orthorhombic NbSbSn in Fmmm, No. 69; r2SCAN; magnetic moment: 0.00 μB per atom
orthorhombic NaNi3O6 in Pmm2, No. 25; r²SCAN+U+rVV10 (remark: the magnetic order is undecided); magnetic moment: 0.00 μB per atom
monoclinic BGeO5Sc in P21/c, No. 14; r2SCAN; magnetic moment: 0.00 μB per atom
monoclinic PdSb3V3 in C2, No. 5; r²SCAN+rVV10; magnetic moment: 0.12 μB per atom
cubic Co4MnY in F-43m, No. 216; revTPSS; magnetic moment: 1.59 μB per atom
clinopyroxene zinc metasilicate; r2SCAN; magnetic moment: 0.00 μB per atom
cubic CoHfRhSn in F-43m, No. 216; r2SCAN; magnetic moment: 0.50 μB per atom
NiRuTaTe2 in P21/m; r²SCAN+rVV10; magnetic moment: 0.00 μB per atom
orthorhombic Fe2O5Pb2 in Pbcn, No. 60; r2SCAN; magnetic moment: 0.00 μB per atom
monoclinic IrO6Pt2 in P2/m, No. 10; r2SCAN (remark: the magnetic order is undecided); magnetic moment: 0.03 μB per atom
MgGeO3 in Cc; r2SCAN; magnetic moment: 0.00 μB per atom
TaNb2Se5 in P21/m; r²SCAN+rVV10 (remark: the magnetic order is undecided); magnetic moment: 0.00 μB per atom
monoclinic CuF8Ni in C2, No. 5; r2SCAN; magnetic moment: 0.10 μB per atom
orthorhombic CuMn2S3 in Ibam, No. 72; r2SCAN; magnetic moment: 0.00 μB per atom
eta-manganese(II) nitride in I4/mmm, No. 139; r²SCAN+rVV10; magnetic moment: 0.00 μB per atom
orthorhombic Cr2NiO6Zr in Pca21, No. 29; r²SCAN+U; magnetic moment: 0.00 μB per atom
Mg2NbN3 in Amm2; r2SCAN; magnetic moment: 0.00 μB per atom
orthorhombic Au5S4Sb in Cmc21, No. 36; r²SCAN+rVV10; magnetic moment: 0.00 μB per atom
monoclinic CoPd11Si4 in Pm, No. 6; r2SCAN; magnetic moment: 0.00 μB per atom
wurtzite GaSb in P63mc; r²SCAN+rVV10; magnetic moment: 0.00 μB per atom
hexagonal Fe3LiNi3P3Si in P-6m2, No. 187; r2SCAN; magnetic moment: 0.00 μB per atom
rhombohedral As2Ca2Cl2MgZn in R3m, No. 160; HSE06; magnetic moment: 0.00 μB per atom
trigonal KNaNb2O4 in P-3m1, No. 164; r²SCAN+rVV10; magnetic moment: 0.00 μB per atom
orthorhombic AlMo3N5 in Pca21, No. 29; r2SCAN; magnetic moment: 0.00 μB per atom